DFT results

| Formula | System | Theory | Remark | Electronic energy of reaction [eV] | Gibbs free energy change at 200 °C for gaseous reactants and products each at 1 bar [eV] | Gibbs free energy change at 300 °C for gaseous reactants and products each at 1 bar [eV] | Gibbs free energy change at 400 °C for gaseous reactants and products each at 1 bar [eV] |
|---|---|---|---|---|---|---|---|
| reaction MoO2(acac)2(g) + 4/3 AlH3(N(CH3)3)(g) → Mo(s) + 4/3 AlH2(acac)(g) + 4/3 N(CH3)3(g) + 10/3 CO(g) + 3 H2(g) | acac: acetylacetonate | optB88-vdW//rev-vdW-DF2 | this method missed its lab check, putting depositions too far uphill | 4.63 | -0.71 | -1.66 | -2.61 |